Calculated properties

Lu3Zr4O12 [R3] by r²SCAN -> misfit strain ε on the SrTiO3(111) substrate (optimal simple match with symmetry preserved) 0.4 %